Calculations on monoclinic NbTaSc2O8 (P2, no. 3) with PBEsol yield a heat of formation of -3.2 eV per atom.
Calculations on HfTe2 (P-3m1) with MACE-MPA-0 (machine-learned potential) (remark: doubtful: it includes the strain energy of another functional's geometry) yield a heat of formation of -0.8 eV per atom.
As measured, InS (Pnnm) has a formation enthalpy of -138.1 kJ/mol (298.15 K). With PET-MAD-S 1.6+D3(BJ) (machine-learned potential), we obtain for hexagonal InS (P63/mmc, no. 194) a heat of formation of -0.8 eV per atom.
With r2SCAN, we obtain for Hf2TiVO8 (C222) (remark: doubtful: it includes the strain energy of another functional's geometry) a heat of formation of -3.4 eV per atom.
With rev-vdW-DF2, we obtain for orthorhombic HfGeTe4 (Cmc21, no. 36) a heat of formation of -0.5 eV per atom.
With PBEsol, we obtain for monoclinic TiHf2N2 (P2/m, no. 10) a heat of formation of -1.6 eV per atom.
With PBE, we obtain for hexagonal Fe2SeTe (P-6m2, no. 187) a heat of formation of 0.0 eV per atom.
Calculations on triclinic GeHfSiO6 (P1, no. 1) with PBEsol yield a heat of formation of -2.6 eV per atom.
Calculations on a freestanding sheet of trigonal HfSSe (P3m1, no. 156) (1 layer) with PBE (remark: doubtful: it includes the strain energy of another functional's geometry) yield a heat of formation of -1.5 eV per atom.
With revPBE+D3(BJ), we obtain for orthorhombic In3PSb2 (Imm2, no. 44) (remark: doubtful: it includes the strain energy of another functional's geometry) a heat of formation of 0.0 eV per atom.
Experiment gives Al3Ni (Pnma) a formation enthalpy of -150.6 kJ/mol. Calculations on rhombohedral Al3Ni (R-3m, no. 166) with PBEsol yield a heat of formation of -0.2 eV per atom.
With PBEsol, we obtain for SnPb5O8 (P42212) a heat of formation of -1.2 eV per atom.
With PBEsol, we obtain for tetragonal SnCs2Cl2I4 (I4/mmm, no. 139) a heat of formation of -1.3 eV per atom.
Calculations on TaNb2Se6 (C2/m) with PBE+D3(BJ) yield a heat of formation of -0.8 eV per atom.
In experiments on ZnSeO3 (phase not stated), the formation enthalpy is -155.9 kcal/mol, or -1.352 eV/atom (298 K). Calculations on orthorhombic ZnSeO3 (Pnma, no. 62) with PBEsol yield a heat of formation of -1.1 eV per atom.
With rev-vdW-DF2, we obtain for B20 RuGe a heat of formation of -0.2 eV per atom.
Calculations on orthorhombic Al2Ta3Sc3N2 (Amm2, no. 38) with PBEsol yield a heat of formation of -0.9 eV per atom.
Calculations on rhombohedral CuCoSi4 (R-3m, no. 166) with BLYP (remark: doubtful: it includes the strain energy of another functional's geometry) yield a heat of formation of 0.1 eV per atom.
Calculations on hexagonal Pb2Mo (P6422, no. 181) with PBEsol yield a heat of formation of 0.7 eV per atom.
With PBEsol, we obtain for cubic Hg3ZnS4 (P-43m, no. 215) (remark: doubtful) a heat of formation of -0.3 eV per atom.
With revPBE+D3(BJ), we obtain for a freestanding sheet of rhombohedral BiSbSeTe2 (R3m, no. 160) (1 layer) a heat of formation of -0.1 eV per atom.
With PET-MAD-S 1.6 (machine-learned potential), we obtain for a freestanding sheet of orthorhombic PbSe (Cmcm, no. 63) (1 layer) (remark: doubtful: it includes the strain energy of another functional's geometry) a heat of formation of -0.6 eV per atom.
With PBEsol, we obtain for Pb5SSe2Te2 (R3m) a heat of formation of -0.5 eV per atom.
Calculations on Bi2Sb2SeTe5 (Cm) with SevenNet-l3i5 (machine-learned potential) (remark: doubtful: it includes the strain energy of another functional's geometry) yield a heat of formation of -0.2 eV per atom.
With LDA, we obtain for monoclinic GaAlAs2 (Cm, no. 8) a heat of formation of -0.4 eV per atom.
With PBE, we obtain for monoclinic SnGeSi6O16 (C2, no. 5) (remark: doubtful: it includes the strain energy of another functional's geometry) a heat of formation of -2.4 eV per atom.
Calculations on a freestanding sheet of Ta4Se5S3 with PBE (remark: doubtful: it includes the strain energy of another functional's geometry) yield a heat of formation of -0.9 eV per atom.
Calculations on NaLiCu2Se2 (P4mm) with PBEsol yield a heat of formation of -0.6 eV per atom.
With optB86b-vdW, we obtain for a freestanding sheet of monoclinic MoW2S3Se3 (Cm, no. 8) (1 layer) (remark: doubtful: it includes the strain energy of another functional's geometry) a heat of formation of -0.7 eV per atom.
In the lab, SnO2 (tetragonal, P42/mnm) shows a formation enthalpy of -577.6 kJ/mol, or -1.995 eV/atom (298.15 K). Calculations on anatase-type SnO2 with PBE yield a heat of formation of -1.6 eV per atom.
With PBEsol, we obtain for tetragonal RhLaGe3 (I4mm, no. 107) a heat of formation of -0.8 eV per atom.
Calculations on trigonal ZnCd2Te3 (P3m1, no. 156) with MACE-MPA-0 (machine-learned potential) yield a heat of formation of -0.5 eV per atom.